| crystal | space group | theory | mean atoms-in-molecules (AIM) charge on Ti [e] | mean atoms-in-molecules (AIM) charge on Ta [e] | mean atoms-in-molecules (AIM) charge on Zn [e] |
|---|---|---|---|---|---|
| Zn2TaTi2 | I4/mmm, #139 | r2SCAN | 0.92 | -0.80 | -0.52 |